Task: estimate the MS2 result for Mo2ZrTiSi4 (Pm).
Answer: DOS near EF (about ±0.2 eV) 0.673 states/eV per atom

Task: estimate the Stillinger-Weber (force field) result for trigonal Cd2Hg2STe3 (P3m1).
Answer: G_VRH 19.05 GPa, Hill-averaged Young's modulus 50.39 GPa, elastic modulus C11 75.13 GPa, elastic modulus C12 36.59 GPa, elastic modulus C13 31.33 GPa and elastic modulus C33 76.99 GPa

Task: estimate the LAK result for Y6Sc2O (Fm-3m).
Answer: average volume per atom 28.6 Å^3/atom

Q: What does DFT-HSE06 give for trigonal La6Co2Pd (P-31m) (P-31m-type order, 33% pairs of dissimilar atoms) (remark: doubtful: it includes the strain energy of another functional's geometry)?
A: The total energy with respect to the P-31m configuration with 67% unlike-atom pairs is 17.80 meV atom⁻¹.

Q: What does SG4 give for orthorhombic Ba3SiSe (Imma)?
A: The lowest Γ-point phonon frequency excluding acoustic modes (imaginary reported as negative) is -29.03 cm⁻¹.

Task: estimate the DFT-r2SCAN result for orthorhombic Be2GeSiAs4 (Ama2) (remark: doubtful).
Answer: CBM effective mass 0.19 mₑ

Q: What does optPBE-vdW give for rhombohedral La2SnI2 (R-3m)?
A: The average volume per atom is 41.4 Å^3/atom.

Q: What does PET-MAD-S 1.6 (machine-learned potential) give for tetragonal SrPbSn2O6 (I-42m) (biaxial ε∥ = -1.5%, (100) plane)?
A: The energy relative to the unstrained structure is 5.978 meV atom⁻¹ and the average in-plane stress (σxx + σyy)/2 (tensile > 0) is -4.856 GPa.

Task: estimate the DFT (LDA) result for monoclinic MgSiAsP (C2) (C2 configuration).
Answer: CBM effective mass 0.35 mₑ

Task: estimate the DFT-r2SCAN result for Zr2TaNbGe2 (Immm) (-1.2% biaxial strain in the (001) plane).
Answer: largest Zr–ligand distance in the first coordination shell 2.820 Å and strain component in the direction normal to (001) 0.630 %

Task: estimate the DFT-r2SCAN result for orthorhombic Hf2Zn3Al3 (Pmmm).
Answer: average volume per atom 16.2 Å^3/atom

Q: What does DFT-r2SCAN give for orthorhombic CuZn4O5 (Immm)?
A: The total magnetic moment per atom is 0.10 μB per atom.

Q: What does DFT-PBEsol give for orthorhombic V2CrSi6 (C222)?
A: The average volume per atom is 12.2 Å^3/atom.

Experimentally, ScCo2 (Fd-3m) has a = 6.921 Å (C15 Cu2Mg type).
Q: What does DFT-PBEsol give for C15 ScCo2?
A: The theoretical density is 6.956 g/cm³, the ⟨dNN⟩ is 2.533 Å, the a is 6.775 Å and the average distance from the Co site to its 6 nearest neighbors is 2.395 Å.

Task: estimate the DFT (LDA) result for SrAl2S4 (I422) (remark: doubtful: it includes the strain energy of another functional's geometry).
Answer: E_f -1.56 eV/atom

Q: What does HSE03 give for Nb3Ru6Ti2Al (Immm) (remark: doubtful: the average over energy may be far from the value at the Fermi level itself, and can even change the other way)?
A: The DOS near EF (about ±0.4 eV) is 0.541 states/eV per atom.

As measured, CuGaS2 (I-42d) has a hole mass of 0.69 m_e (chalcopyrite).
Task: estimate the DFT-PBEsol result for chalcopyrite CuGaS2.
Answer: directionally averaged hole effective mass (harmonic mean) 0.346 mₑ, G_VRH 38.03 GPa, Hill-averaged Young's modulus 99.63 GPa, elastic modulus C11 118.2 GPa, elastic modulus C12 71.07 GPa and elastic modulus C13 72.11 GPa

Task: estimate the HSE12s result for rhombohedral BaFeSb2O6 (R3).
Answer: total magnetic moment per atom 0.40 μB per atom

Task: estimate the rev-vdW-DF2 result for monoclinic Ti2SnSe6 (C2/m).
Answer: DOS near EF (about ±0.2 eV) 0.341 states/eV per atom

Task: estimate the DFT-PBEsol result for RuNiSi (P4/nmm) (on the lattice of PtNiSi).
Answer: elastic modulus C13 156.3 GPa, elastic modulus C33 348.2 GPa, elastic modulus C44 78.42 GPa, max. atomic spin moment ms 0.622 Bohr magnetons and Poisson's ratio (Voigt–Reuss–Hill average) 0.398

Task: estimate the DFT-PBEsol result for tetragonal HfTaMn2 (I41/amd).
Answer: average volume per atom 14.4 Å^3/atom

Q: What does PBEsol+D3(BJ) give for tetragonal CsRbH2 (P4/mmm) (biaxial ε∥ = -1.2%, (110) plane)?
A: The energy relative to the unstrained structure is 0.839 meV atom⁻¹ and the average in-plane stress (σxx + σyy)/2 (tensile > 0) is -0.509 GPa.

Task: estimate the HISS result for Ta3Ru4Zn (R-3m).
Answer: calculated E_gap 0.00 eV

Q: What does DFT-r2SCAN give for VCo3 (P63/mmc) (-3% biaxial strain in the (0001) plane) (remark: doubtful: the average over energy may be far from the value at the Fermi level itself, and can even change the other way)?
A: The DOS near EF (about ±0.4 eV) is 0.777 states/eV per atom.